First-principles data

transition-state theory on rev-vdW-DF2//r²SCAN+rVV10 predicts that the reaction C4H10O3P* → C4H10O2P* + O* at a full inhibitor layer of butylphosphonic acid (bound by BuPO3H2 → PC4H10O3* + ½ H2; 5.4 per nm²) on bare Cu(111) surface (simulation cell cross-section 1.48 nm²) (remark: r2SCAN+rVV10 missed its lab check on layers' densities and losses; other bonds change too) has an Arrhenius activation energy of the forward reaction at 250 °C of 2.23 eV, a log10(k<sub>f</sub>/s⁻¹) at 250 °C of -8.2 and a log10 of the forward rate per site in s⁻¹ at 250 °C, ignoring the reverse reaction of -8.2. HSE06 on r²SCAN geometries gives 3C-SiC (F-43m) with Sn on 3.12% of the C sites (1.5×10²¹ cm⁻³) (periodic array of neutral dopants, at the undoped r2SCAN lattice, no spin-orbit coupling) (remark: not checked against measurements; the valence band edge is ill-defined) a theoretical mean energy of the second-lowest impurity band in the gap (above the valence band edge) of 0.95 eV, a theoretical bottom of the second-lowest impurity band in the gap (above the valence band edge) of 0.76 eV, a theoretical top of the second-lowest impurity band in the gap (above the valence band edge) of 1.08 eV, a filling of the second-lowest impurity band in the gap of 100 %, a share on Sn of the second-lowest impurity band in the gap of 32 % and a share on Sn's neighbors of the second-lowest impurity band in the gap of 20 %.